Calculated properties

[DFT (r2SCAN)] NaSc2TaC2 (space group No. 194), no spin: shear modulus = 32 GPa, Young's modulus E = 84 GPa